According to PBEsol on rescaled r2SCAN geometries, the Ni_Mo + O_i defect complex in cubic molybdenum (#229) (108-site cell, 1.95 Å separation, no common host neighbours, O with 5 Mo neighbours) (remark: not checked against measurements; the interaction reaches far, so further shells and periodic images may matter) has an E_bind (> 0 attractive, < 0 repulsive) of 1.162 eV.